Calculated properties

Ni6TaGe3Si3 [P-6m2, No. 187] by PET-OMat-S (machine-learned potential) -> c44 82.17 GPa, Poisson's ratio (Voigt–Reuss–Hill average) 0.303, longitudinal acoustic velocity (polycrystalline average) 5.606 km/s, speed of sound (shear waves, polycrystal) 2.980 km/s, Debye temperature (elastic) 424.6 K
InGa2SbAs2 [P3m1] by r2SCAN -> c44 30.26 GPa, Poisson's ratio (Voigt–Reuss–Hill average) 0.258, empirically estimated Vickers hardness 5.134 GPa, longitudinal acoustic velocity (polycrystalline average) 4.371 km/s, speed of sound (shear waves, polycrystal) 2.497 km/s, Debye temperature (elastic) 276.4 K
Al2PAs [R3m] by MACE-MPA-0+D3(BJ) (machine-learned potential) -> c44 34.00 GPa, Poisson's ratio (Voigt–Reuss–Hill average) 0.325, empirically estimated Vickers hardness 5.760 GPa, longitudinal acoustic velocity (polycrystalline average) 6.877 km/s, speed of sound (shear waves, polycrystal) 3.503 km/s, Debye temperature (elastic) 421.3 K
V5HfN6 [P-6m2, No. 187] by PET-OMat-S (machine-learned potential) -> c44 113.3 GPa, Poisson's ratio (Voigt–Reuss–Hill average) 0.284, longitudinal acoustic velocity (polycrystalline average) 8.093 km/s, speed of sound (shear waves, polycrystal) 4.442 km/s, Debye temperature (elastic) 706.2 K
Al2CoTi [R-3m, No. 166] by PET-OMat-S (machine-learned potential) -> c44 45.92 GPa, Poisson's ratio (Voigt–Reuss–Hill average) 0.341, longitudinal acoustic velocity (polycrystalline average) 6.028 km/s, speed of sound (shear waves, polycrystal) 2.958 km/s, Debye temperature (elastic) 405.6 K
Co2Cu2AsSb [P4mm, No. 99] by PET-OMat-S (machine-learned potential) -> c44 22.31 GPa
InBiSe2Te [R3m, No. 160] by SevenNet-l3i5+D3(BJ) (machine-learned potential) -> c44 19.34 GPa, Poisson's ratio (Voigt–Reuss–Hill average) 0.363
ZnHg3Te4 [P-4m2, No. 115] by PET-OMAD-S (machine-learned potential) -> c44 20.76 GPa, Poisson's ratio (Voigt–Reuss–Hill average) 0.349, longitudinal acoustic velocity (polycrystalline average) 2.873 km/s, speed of sound (shear waves, polycrystal) 1.384 km/s, Debye temperature (elastic) 144.6 K
HgLiNa [P-6m2, No. 187] by SevenNet-0 (machine-learned potential) -> c44 4.57 GPa, Poisson's ratio (Voigt–Reuss–Hill average) 0.288, longitudinal acoustic velocity (polycrystalline average) 2.012 km/s, speed of sound (shear waves, polycrystal) 1.099 km/s, Debye temperature (elastic) 125.5 K
WZrN [P3m1, No. 156] by SevenNet-0 (machine-learned potential) -> c44 69.46 GPa, Poisson's ratio (Voigt–Reuss–Hill average) 0.349, longitudinal acoustic velocity (polycrystalline average) 5.087 km/s, speed of sound (shear waves, polycrystal) 2.449 km/s, Debye temperature (elastic) 339.5 K
TiZr2HfSe8 [P-4m2, No. 115] by SevenNet-0 (machine-learned potential) -> c44 10.16 GPa, Poisson's ratio (Voigt–Reuss–Hill average) 0.414, longitudinal acoustic velocity (polycrystalline average) 4.429 km/s, speed of sound (shear waves, polycrystal) 1.698 km/s, Debye temperature (elastic) 200.9 K
NaCl-type CdTe by r2SCAN -> c44 19.16 GPa, Poisson's ratio (Voigt–Reuss–Hill average) 0.318, longitudinal acoustic velocity (polycrystalline average) 3.446 km/s, speed of sound (shear waves, polycrystal) 1.781 km/s, Debye temperature (elastic) 195.1 K; vs experiment: CdTe (zincblende, F-43m): Poisson's ratio 0.41, longitudinal speed of sound 3.4 km/s (300 K), transverse speed of sound 1.7 km/s (300 K), Debye temperature 160 K (calorimetric, low-temperature limit)
ZnHgCdSe3 [P3m1, No. 156] by PBEsol (remark: doubtful) -> c44 15.30 GPa, Poisson's ratio (Voigt–Reuss–Hill average) 0.361, longitudinal acoustic velocity (polycrystalline average) 3.454 km/s, speed of sound (shear waves, polycrystal) 1.612 km/s, Debye temperature (elastic) 181.5 K
CdHgSe2 [P6_3mc, No. 186] by Stillinger-Weber (force field) -> c44 22.25 GPa, Poisson's ratio (Voigt–Reuss–Hill average) 0.297, longitudinal acoustic velocity (polycrystalline average) 3.492 km/s, speed of sound (shear waves, polycrystal) 1.875 km/s, Debye temperature (elastic) 205.5 K
Al2ScYO6 [P-3m1, No. 164] by MACE-MPA-0 (machine-learned potential) -> c44 136.3 GPa, Poisson's ratio (Voigt–Reuss–Hill average) 0.287, longitudinal acoustic velocity (polycrystalline average) 8.315 km/s, speed of sound (shear waves, polycrystal) 4.541 km/s, Debye temperature (elastic) 671.7 K
ReCoTa [P3m1, No. 156] by MACE-MPA-0 (machine-learned potential) -> c44 55.76 GPa, Poisson's ratio (Voigt–Reuss–Hill average) 0.390, longitudinal acoustic velocity (polycrystalline average) 4.515 km/s, speed of sound (shear waves, polycrystal) 1.918 km/s, Debye temperature (elastic) 262.6 K